DFT results

EuCuSF (P4/nmm) / r2SCAN and HSE06 / frequency of the highest polar LO mode 397 cm-1
Ga2S3 (I41md) / r2SCAN and r2SCAN+rVV10 / frequency of the highest polar LO mode 414 cm-1; vs measured: Ga2S3 (γ, F-43m): zone-centre LO phonon = 10.8 THz, or 360 cm⁻¹ (298 K, infrared reflectivity)
austinite CaZn(AsO4)(OH) / r2SCAN / frequency of the highest polar LO mode 3451 cm-1
Ga4SnSe7 (Pc) / r2SCAN and r2SCAN+rVV10 / frequency of the highest polar LO mode 296 cm-1
SrScO(AsO4) (C2/c) / r2SCAN / frequency of the highest polar LO mode 875 cm-1
HfP2S6 (R3) / r2SCAN and r2SCAN+rVV10 / frequency of the highest polar LO mode 606 cm-1
wurtzite LiCl / r2SCAN / frequency of the highest polar LO mode 445 cm-1; vs measured: LiCl (NaCl type, Fm-3m): zone-centre LO phonon = 398 cm⁻¹ (infrared reflectivity oscillator fit)
CsLuS2 (R-3m) / r2SCAN and r2SCAN+rVV10 / frequency of the highest polar LO mode 297 cm-1
huntite-type NdAl3(BO3)4 / r2SCAN / frequency of the highest polar LO mode 1472 cm-1
VSb(PO4)2 (P21/m) / r2SCAN+U and HSE06 / frequency of the highest polar LO mode 1303 cm-1
ordered Mg0.5Hg0.5Se (P3m1) / r2SCAN and r2SCAN+rVV10 / frequency of the highest polar LO mode 308 cm-1
CsY(SeO3)2 (Pa-3) / r2SCAN / frequency of the highest polar LO mode 854 cm-1
LiUO2(PO4)·4H2O (P4/n) / r2SCAN and r2SCAN+rVV10 / frequency of the highest polar LO mode 3547 cm-1
RbFe(SO4)2 (P-3) / r2SCAN+U and HSE06 / frequency of the highest polar LO mode 1275 cm-1
Bi4SnSe7 (P-3m1) / r2SCAN and r2SCAN+rVV10 / frequency of the highest polar LO mode 179 cm-1
BaZnSnS4 (Fdd2) / r2SCAN and r2SCAN+rVV10 / frequency of the highest polar LO mode 392 cm-1
Sr3Al3N5 (P-1) / r2SCAN / frequency of the highest polar LO mode 818 cm-1
marinite Li2Fe(SO4)2 / r2SCAN+U and HSE06 / frequency of the highest polar LO mode 1249 cm-1
Sr3La(CN2)2F5 (Cm) / r2SCAN / frequency of the highest polar LO mode 2127 cm-1
CsMgBr3 (P63/mmc) / r2SCAN and r2SCAN+rVV10 / frequency of the highest polar LO mode 298 cm-1
SrWON2 (P1) / r2SCAN / frequency of the highest polar LO mode 1054 cm-1
spinel Y2MgS4 / r2SCAN / frequency of the highest polar LO mode 370 cm-1
orthorhombic BiMnO3 / r2SCAN+U and HSE06 / frequency of the highest polar LO mode 661 cm-1
K2SrTa2O7 (I4/mmm) / r2SCAN / frequency of the highest polar LO mode 821 cm-1
CaLa2Ta2N6 (I4/mmm) / r2SCAN / frequency of the highest polar LO mode 832 cm-1
Li3As (P63/mmc) / r2SCAN / frequency of the highest polar LO mode 453 cm-1
CrGeSbO6 (P42nm) / r2SCAN+U and HSE06 / frequency of the highest polar LO mode 808 cm-1
CsBe2(BO3)F2 (R32) / r2SCAN / frequency of the highest polar LO mode 1380 cm-1
C8H12FeK2N12 (R-3) / r2SCAN and r2SCAN+rVV10 / frequency of the highest polar LO mode 3643 cm-1
Sr2CaTeO6 (P21/c) / r2SCAN / frequency of the highest polar LO mode 735 cm-1
LiCe2HO3 (Immm) / r2SCAN+U and HSE06 / frequency of the highest polar LO mode 1422 cm-1
Cu2Mg7O9 (P-1) / r2SCAN and HSE06 / frequency of the highest polar LO mode 722 cm-1